{"formula": "Lu2InGe", "sg": "Amm2", "xc": "r2SCAN meta-GGA", "atomic volume [Å^3/atom]": 23.6}